First-principles data

When a N-on-O antisite defect (N_O) in β-TaON is calculated with DFT-HSE06 (remark: further charges may be stable), the transition level above valence band (+3/-1) is 1.06 eV and the transition level below conduction band (+3/-1) is 2.09 eV. When N on S's site in HgIn4P4S (space group R3m) is calculated with DFT-HSE06 (remark: further charges may be stable), the transition level above valence band (+1/-1) is 0.14 eV and the transition level below conduction band (+1/-1) is 1.02 eV.